Mg(BF4)F (C2/c)
functional: HSE06
calculated smallest valence-to-conduction band separation at the same k-point: 10.05 eV

Zr3GeO8 (P-43m)
functional: HSE06
calculated smallest valence-to-conduction band separation at the same k-point: 5.74 eV
calculated band gap including spin-orbit coupling: 5.70 eV

MgBeF4 (I4_1/amd)
functional: HSE06
calculated smallest valence-to-conduction band separation at the same k-point: 10.35 eV

Ag2CdSnTe2Se2 (Fmm2)
functional: HSE06
calculated smallest valence-to-conduction band separation at the same k-point: 0.41 eV